Simulation summary

compound, symmetry, method, result
Sr2Pb3, P4/mbm, r2SCAN, interband imaginary permittivity ε″ at 3 eV 12; interband imaginary permittivity ε″ at 5 eV 5.4
HfAg2Zn3, P4/mmm, r2SCAN, interband imaginary permittivity ε″ at 3 eV 9.1; interband imaginary permittivity ε″ at 5 eV 5.7
La3Pd2Ge4, C2/m, r2SCAN, interband imaginary permittivity ε″ at 3 eV 12; interband imaginary permittivity ε″ at 5 eV 9.0
niobium tungsten silicide (NbWSi), Pnma, r2SCAN, interband imaginary permittivity ε″ at 0.5 eV 98; interband imaginary permittivity ε″ at 0.75 eV 61; interband imaginary permittivity ε″ at 1 eV 40; interband imaginary permittivity ε″ at 1.25 eV 26; interband imaginary permittivity ε″ at 1.5 eV 24; interband imaginary permittivity ε″ at 2 eV 22
strontium nickel phosphide (Sr2Ni3P3), Immm, r2SCAN, interband imaginary permittivity ε″ at 0.5 eV 41; interband imaginary permittivity ε″ at 0.75 eV 25; interband imaginary permittivity ε″ at 1 eV 18; interband imaginary permittivity ε″ at 1.25 eV 18; interband imaginary permittivity ε″ at 1.5 eV 16; interband imaginary permittivity ε″ at 2 eV 12
ZrTa4Nb intermetallic, P-3m1, r2SCAN, interband imaginary permittivity ε″ at 0.5 eV 89; interband imaginary permittivity ε″ at 0.75 eV 25; interband imaginary permittivity ε″ at 1 eV 16; interband imaginary permittivity ε″ at 1.25 eV 13; interband imaginary permittivity ε″ at 1.5 eV 10; interband imaginary permittivity ε″ at 2 eV 6.1
VCoRhGa intermetallic, F-43m, r2SCAN, interband imaginary permittivity ε″ at 0.5 eV 3.6; interband imaginary permittivity ε″ at 0.75 eV 31; interband imaginary permittivity ε″ at 1 eV 45; interband imaginary permittivity ε″ at 1.25 eV 27; interband imaginary permittivity ε″ at 1.5 eV 16; interband imaginary permittivity ε″ at 2 eV 25
terbium indium germanide (Tb2InGe2), P4/mbm, r2SCAN, interband imaginary permittivity ε″ at 3 eV 20; interband imaginary permittivity ε″ at 5 eV 8.0
scandium palladium germanide (ScPd6Ge), Amm2, r2SCAN, interband imaginary permittivity ε″ at 0.5 eV 67; interband imaginary permittivity ε″ at 0.75 eV 43; interband imaginary permittivity ε″ at 1 eV 37; interband imaginary permittivity ε″ at 1.25 eV 39; interband imaginary permittivity ε″ at 1.5 eV 32; interband imaginary permittivity ε″ at 2 eV 21
ZrPdCuAl, P-6m2, r2SCAN, interband imaginary permittivity ε″ at 0.5 eV 52; interband imaginary permittivity ε″ at 0.75 eV 44; interband imaginary permittivity ε″ at 1 eV 23; interband imaginary permittivity ε″ at 1.25 eV 15; interband imaginary permittivity ε″ at 1.5 eV 15; interband imaginary permittivity ε″ at 2 eV 18
Sr2Pt3 intermetallic, Immm, r2SCAN, interband imaginary permittivity ε″ at 0.5 eV 56; interband imaginary permittivity ε″ at 0.75 eV 29; interband imaginary permittivity ε″ at 1 eV 20; interband imaginary permittivity ε″ at 1.25 eV 19; interband imaginary permittivity ε″ at 1.5 eV 15; interband imaginary permittivity ε″ at 2 eV 9.9
platinum selenide (PtSe2), Cmcm, r2SCAN, interband imaginary permittivity ε″ at 3 eV 13; interband imaginary permittivity ε″ at 5 eV 7.0